First-principles data

Task: estimate the DD-RSH-CAM result for Pd on Ga's site in α-Ga2O3 (space group R-3c) (remark: less sure for a partly filled d or f shell; the host's gap may be too wide).
Answer: E(+1/0) - E_VBM 3.26 eV, E_CBM - E(+1/0) 2.65 eV, E(0/-1) - E_VBM 3.60 eV and E_CBM - E(0/-1) 2.31 eV

Q: What does RPBE on r2SCAN+rVV10 geometries give for 1H-WS₂ monolayer, free-standing, with one top-side S point vacancy and one Ru atom (remark: not checked against measurements)?
A: The out-of-plane diffusion barrier across the sheet from the top side, from the landing site is 4.95 eV and the Ea for penetration of the sheet from below, from the landing site is 3.02 eV.

Q: What does RPBE//rev-vdW-DF2 give for the reaction SiH* → H* + Si* on Mo(110)?
A: The transition-state energy relative to the adsorbed reactant is 0.41 eV.

Task: estimate the rev-vdW-DF2//r2SCAN+rVV10 result for the removal of one surface atom as GeO(g) on (2×1)-reconstructed Si₀.₅Ge₀.₅(100) surface with every dimer atom capped by a single H, after adsorbing 3.3 × 10¹⁴ O atoms/cm² (1.23 nm² cell) (remark: not checked against measurements; a rebuilt layer, which a real surface needn't reach; an upper bound; one random arrangement of the alloy).
Answer: ΔE_removal at the most favorable site found, with any ligands drawn from the surface 4.27 eV

Q: What does harmonic transition-state theory on r2SCAN+rVV10//rev-vdW-DF2 give for SiH₃SiHSiH₃* dissociation to SiH₃SiH* and SiH₃* on the silicon-terminated hexagonal MoSi₂(101̄1) surface (remark: the same calculation in rev-vdW-DF2 missed its lab check on barriers; a lower path, on which other bonds change too, may exist; the barrier may be far too high, as the path may not begin at the reactant's lowest pose)?
A: The log₁₀ of the forward rate constant kf (s⁻¹) at 200 °C is 6.6, the log₁₀ of the forward rate constant kf (s⁻¹) at 300 °C is 7.6 and the log₁₀ of the forward rate constant kf (s⁻¹) at 400 °C is 8.2.

Q: What does r²SCAN give for an In atom (neighbours O at 2.09, 2.11, 2.17, 2.20 and 2.23 Å; nearest metal In at 3.06 Å; 4.45 Å from the defect) at an O vacancy (charge +1; the missing O was bonded to 2 In and 2 Zn; nearest metals Zn at 2.0 Å, In at 2.1 Å, In at 2.3 Å, Zn at 2.5 Å and In at 3.2 Å) in non-crystalline In–Ga–Zn oxide with [In]:[Ga]:[Zn] = 1:1:2 (remark: a learned potential made the glass; this form is never the stable one in HSE06)?
A: The l = 0 component of the spin population in the atom's PAW augmentation sphere is 0.005 electrons, the p-electron spin moment of the atom within its PAW sphere is 0.002 electrons and the local d spin magnetization in the PAW sphere is 0.000 electrons.

Task: estimate the r2SCAN + SOC result for rock-salt tin arsenide (space group Fm3̄m) (r2SCAN structure).
Answer: areal ballistic conductance for transport normal to the (001) plane 0.689 ×10¹⁵ S/m², areal ballistic conductance for transport normal to the (110) plane 0.791 ×10¹⁵ S/m² and areal ballistic conductance for transport normal to the (111) plane 0.838 ×10¹⁵ S/m²

Task: estimate the RPBE//r2SCAN+rVV10 result for the removal of one surface atom as Ni(g) on initially bare NiAl(110), after adsorbing 4.3 N per nm² (0.92 nm² cell) (remark: not checked against measurements; a rebuilt layer, which a real surface needn't reach; an upper bound).
Answer: ΔE_removal at the most favorable site found, with any ligands drawn from the surface 4.83 eV

Task: estimate the r²SCAN result for an In atom (bonded to 6 O; 2.67 Å from the defect) at interstitial H (charge +1; as a hydroxyl; nearest metals Zn at 2.5 Å, In at 2.7 Å, In at 2.7 Å, In at 2.7 Å and Zn at 2.9 Å) in amorphous In-Ga-Zn oxide (In:Ga:Zn = 2:1:3) (remark: not checked against measurements; a learned potential made the glass; includes a lasting rearrangement of the glass; without the cell's charged background, about 0.2 eV higher per unit of positive charge; with the core hole its sign may differ).
Answer: In 1s XPS binding energy shift (initial-state approximation) referenced to the mean of all In sites in the defect-free film -0.20 eV and initial-state indium 1s core-electron binding energy minus that of the same atom without the defect 0.04 eV

Q: What does GGA-PBEsol give for antipolar orthorhombic Pbca ZrO₂ with an iron cation fraction of 6.25% and a compensating oxygen-vacancy concentration of 1.56% of O sites (stress-free, one quasi-random Zr30Fe2O63 cell) (remark: not checked against measurements)?
A: The ΔE vs. Pca2_1 is -3.8 meV per formula unit.

Task: estimate the RPBE//r2SCAN+rVV10 result for the reaction Al* + 3 F* + 2 HI(g) → Al vacancy + AlFI2(g) + 2 HF(g) at a top Al atom (originally bonded to 3 F and 3 O) on F-terminated α-Al₂O₃(0001) (10.2 F/nm²) (in a rebuilt form of the surface, 1.37 nm² cell) (remark: r2SCAN+rVV10 missed its lab check on which materials etch; the starting site has a lower form; the surface has many rebuilt forms, and lower ones may exist).
Answer: overall energy of reaction per atom etched 3.40 eV

Q: What does r2SCAN+rVV10 give for the band of the Ge-H stretch of GeH bonded to three Ge (one mode per cell) at the reacting site before the step SiH4(g) → SiH3* + H* (at two bonded surface atoms (bare Ge and bare Ge)) on otherwise H-terminated Ge(110) (1.4 nm² cell)?
A: The harmonic frequency ω is 2020 1/cm, the anharmonicity-corrected wavenumber (Morse model) is 1939 1/cm and the ω_harm (D in place of H) is 1438 1/cm.

Task: estimate the r²SCAN result for slip by [001] on (110) in RhAl (space group Pm-3m) (under 3% tensile strain along the plane's normal, counting the work against that constant stress).
Answer: magnitude of the slip vector 2.979 angstrom

Task: estimate the harmonic transition-state theory on r2SCAN+rVV10//rev-vdW-DF2 result for the reaction CH2CH* → CH2* + CH* on Si-terminated Mo5Si3(110) (remark: the same calculation in rev-vdW-DF2 missed its lab check on barriers).
Answer: log₁₀ of the forward rate constant kf (s⁻¹) at 200 °C 3.4, log₁₀ of the forward rate constant kf (s⁻¹) at 300 °C 5.1, log₁₀ of the forward rate constant kf (s⁻¹) at 400 °C 6.3 and log₁₀(k_−1/s⁻¹), reverse step, per site with θ = 1 for each reacting adsorbate, T = 300 °C 2.7

Q: What does r2SCAN+rVV10 give for wurtzite AlN with 33.3% Lu on the cation sublattice (stress-free, one quasi-random Al32Lu16N48 cell)?
A: The average effective coordination number of Al is 3.9, the average length of bonds to Al is 1.917 angstrom, the average effective coordination number of Lu is 4.0, the average length of bonds to Lu is 2.165 angstrom, the average effective coordination number of N is 3.6 and the average length of bonds to N is 1.962 angstrom.

Task: estimate the RPBE//rev-vdW-DF2 result for the reaction SiHF2* → SiF2* + H* on W(110) (remark: not checked against measurements).
Answer: reaction energy for separately adsorbed reactants and products -0.13 eV

Q: What does r2SCAN+rVV10 give for the reaction Hf(NMe2)4 → C8H23HfN4* + H* (by C-H scission; Hf(NMe2)4 = tetrakis(dimethylamido)hafnium) at a full inhibitor layer of thiophene (bound by thiophene → C4H3S* + ½ H2; 4.7 per nm²), less one molecule per cell, on bare Cu(111) (1.48 nm² cell)?
A: The reacting C-H distance at the transition state is 1.88 angstrom, the reacting H-Cu distance at the transition state is 1.66 angstrom and the reacting C-Cu distance at the transition state is 2.85 angstrom.

Task: estimate the rev-vdW-DF2 result for an adlayer of CN on Ru(0001) (1.02 nm² cell) (remark: at best metastable in rev-vdW-DF2).
Answer: mean formation energy per adsorbate at 11.8 per nm², referenced to CH₄(g), NH₃(g) and H₂(g) 2.82 eV

Q: What does r²SCAN give for the 12 Zn atoms in non-crystalline In–Ga–Zn oxide with [In]:[Ga]:[Zn] = 1:4:1 (defect-free, quenched sample 2) (remark: not checked against measurements; a learned potential made the glass)?
A: The average initial-state Zn 1s binding energy shift of the 7 atoms coordinated by 4 O, relative to the average over all Zn atoms is 0.04 eV and the average initial-state Zn 1s binding energy shift of the 5 atoms coordinated by 5 O, relative to the average over all Zn atoms is -0.05 eV.

Task: estimate the r2SCAN ΔSCF on r2SCAN+rVV10 geometries result for a C atom (in C13H17HfO; bonded to 3 H and C; 6.1 Å above the adsorbate-free surface's top heavy atom) of the adsorbed product of the step Si-H* + Hf(MeCp)2Me(OMe) → Si-Hf(MeCp)2(OMe)* + CH4 on dimerized Si(100) (2×1) with a monolayer of H, one on each dimer atom (coverage 0.85 per nm²) (remark: not checked against measurements; the product may have lower forms).
Answer: core-level C 1s binding-energy shift (relative to C bonded to 3 H and C in gaseous Hf(MeCp)2Me(OMe)) 0.26 eV, initial-state part of the C 1s shift (relative to C bonded to 3 H and C in gaseous Hf(MeCp)2Me(OMe)) 1.27 eV and final-state (screening) part of the C 1s shift (relative to C bonded to 3 H and C in gaseous Hf(MeCp)2Me(OMe)) -1.01 eV

Q: What does ωB97X-D3(BJ) give for gaseous Ru(CO)3(NMe3)⁻ (doublet, anion of: tricarbonyl(trimethylamine)ruthenium)?
A: The shortest Ru–C bond length (central atom to ligand) is 1.851 angstrom, the maximum centre-to-ligand Ru–C distance is 1.871 angstrom, the r(Ru-N) is 2.324 angstrom, the narrowest C–Ru–C angle is 96 °, the largest C–Ru–C bond angle is 120 ° and the minimum C-Ru-N angle is 100 °.

Q: What does PBE0-D3(BJ)//ωB97X-D3(BJ) give for the gas-phase ion-pair formation e⁻ + SeMe2 → SeMe⁻ + CH3⁺ + e⁻ (remark: not checked against measurements)?
A: The reaction threshold energy from thermochemistry at 0 K is 10.95 eV.

Task: estimate the PBEsol (partly with r2SCAN force constants) + T-matrix and Boltzmann transport result for a titanium dopant on a boron site (Ti_B) in cubic boron arsenide (space group F4̄3m) (neutral, 1 unpaired electron, Ti relaxed off the site, like an interstitial beside a vacancy, 1e20 defects/cm³) (remark: the same calculation in r2SCAN missed its lab check; leaves out scattering by the defect's spin or reorientation; rough, as its electronic state depends on the k-points; sensitive to a small gap between the defect's levels).
Answer: lattice thermal conductivity κL at 200 K 104 W/m·K, lattice thermal conductivity κL at 400 K 64.0 W/m·K and lattice thermal conductivity κL at 600 K 50.8 W/m·K

Task: estimate the ωB97M(2)//PBE0-D3(BJ) result for the gas-phase reaction GaMe3(OH2) → GaMe3 + H2O (remark: this method missed its lab check).
Answer: bond strength as the dissociation enthalpy at T = 298 K 38.2 kJ/mol

Task: estimate the transition-state theory on optB88-vdW//r2SCAN+rVV10 result for the reaction O-[C2H6ClSi]* + MoCl5 → O-MoCl4* + [C2H6ClSi]Cl at a full inhibitor layer of dichlorodimethylsilane (bound by SiMe2Cl2 + H* → SiC2H6Cl* + HCl; 2.8 per nm²) on amorphous SiO₂ surface with an OH density of 4.1 nm⁻² (1.45 nm² cell, gas at 10 Pa) (remark: not checked against measurements; an unconfirmed saddle; one patch of a glass that a learned potential made; the slab has a lower form; with estimated vibrations).
Answer: log10 of the rate constant from the adsorbed state in s⁻¹ at 400 °C -7.3

Q: What does PBEsol ΔSCF on r2SCAN+rVV10 geometries give for a C atom (bonded to 3 C and Ti; one of 5 alike) of gaseous trimethoxo(pentamethylcyclopentadienyl)titanium (Ti(C5Me5)(OMe)3) (isolated molecule)?
A: The C 1s core ionization energy (vacuum-level reference, calibrated using one measured peak) is 289.71 eV and the C 1s XPS peak shift in binding energy, referenced to C with 4 bonded H neighbours in CH₄ vapour is -1.13 eV.

Q: What does r²SCAN give for a Ga atom (bonded to 5 O; to 4 O without the defect; 3.61 Å from the defect) at interstitial H (charge -1; as H on metal; nearest metals In at 1.7 Å, In at 2.0 Å, Ga at 3.2 Å, Ga at 3.5 Å and In at 3.5 Å) in amorphous In-Ga mixed oxide with a molar In-to-Ga ratio of 1:1 (remark: not checked against measurements; a learned potential made the glass; usually not the lowest form at this charge; includes a lasting rearrangement of the glass; without the cell's charged background, about 0.2 eV higher per unit of positive charge; with the core hole its sign may differ)?
A: The Ga 1s XPS binding energy shift (initial-state approximation) referenced to the mean of all Ga sites in the defect-free film is 0.14 eV and the initial-state gallium 1s core-electron binding energy minus that of the same atom without the defect is -0.32 eV.

Q: What does ωB97M-V/SMD//B3LYP-D4 give for the aqueous cleavage of the Si-O bond of Si((CH2)3NH2)(OH)2-OSiH3 (a cluster model of a low-k film or a silane's monolayer) by F⁻ (3 further explicit waters, etchant at 1 mol/L, associative path) (remark: this method missed its lab check; the change with temperature is unreliable)?
A: The Gibbs energy of activation at 80 °C taken as the largest increase from the reactants or any preceding minimum is 82.8 kJ/mol and the log10 of the per-bond transition state theory rate in s⁻¹ at 80 °C in 1 M etchant is 0.6.

Q: What does r²SCAN give for N diffusion along the Σ11 (113)[11̄0] symmetric tilt grain boundary in fcc Rh (remark: this method missed its lab check)?
A: The activation energy for migration of interstitial N along [11̄0] is 0.93 eV and the activation energy for migration of interstitial N along [332̄] is 0.98 eV.

Q: What does DD-RSH-CAM give for a lithium interstitial defect (Liᵢ) in zirconia (ZrO₂) (space group P4₂/nmc) (remark: a lower state may be missing; this method missed its lab check on levels)?
A: The zero-phonon energy for hole capture at a centre of charge 0 is 6.28 eV, the reorganisation energy λ for hole capture by a centre of charge 0 is 1.00 eV, the avg. phonon energy (h⁺ capture at q = 0) is 70 meV, the lower-bound Huang-Rhys factor for capture of a hole by the defect with charge 0 is 14.3, the classical barrier for nonradiative hole capture in charge state 0 is 6.99 eV and the PL peak position for radiative hole capture by the 0 charge state is 5.29 eV.

Task: estimate the B2GP-PLYP-D3(BJ)//ωB97X-D3(BJ) result for the gas-phase dissociation ZnCl(NEt2) → ZnCl + NEt2 (remark: not checked against measurements).
Answer: bond dissociation energy (BDE) at 0 K 3.00 eV

Q: What does ωB97M-V//ωB97X-D3(BJ) give for the product-side complex on the gas-phase ligand-exchange pathway from CuCl + SiH₂I₂ to CuI + SiH₂ClI (singlet) (remark: not checked against measurements)?
A: The 298 K enthalpy referenced to the isolated reactants is -141.3 kJ/mol.